With r2SCAN molecular dynamics, we obtain for the recoil ejection of Hf from the surface of m-HfO2(001), bare and reconstructed, then with O replaced by 2 F at 2.8 per nm² (surface-normal outward recoil, Er = 17.24 eV, Hf with 4 Hf-O / 2 Hf-F bonds to the surface, 1.21 Å below the topmost atom, lateral cell 1.06 nm², 0 K, one trajectory) a gain in potential energy (at 13.74 fs) of 2.12 eV, a gain in potential energy (at 25.52 fs) of 3.67 eV, a gain in potential energy (at 41.54 fs) of 6.33 eV, a gain in potential energy (at 58.96 fs) of 8.58 eV, a gain in potential energy (at 79.94 fs) of 9.83 eV and a gain in potential energy (at 109.33 fs) of 10.30 eV.